DFT results

TiI₄ adsorbed on the Cl-precovered Si-terminated C54-TiSi₂(111) surface (10.3 Cl/nm²), 1.36 nm² cell
functional: rev-vdW-DF2
remark: the surface itself rearranges; the layer rearranges into a lower form than its reference; it may split as it lands; the layer has a lower arrangement that the search missed; may include a further rebuilding of the surface
longest Ti-I bond length within the adsorbate: 2.56 Å